Computed values

* chalcopyrite CdSnP₂ in #122, (100) facet: DFT-r2SCAN surface energy per unit area 0.7 J m⁻²
* Bi1 Se3 Tb1 in #160: r2SCAN+rVV10 bulk modulus B_0 35 GPa
* Al1 N1 Y3 in #221, (210) facet: DFT-r2SCAN surface energy per unit area 1.5 J m⁻²
* K2TeBr2Cl4 in I4/m: r2SCAN+rVV10 enthalpy of formation -1.4 eV per atom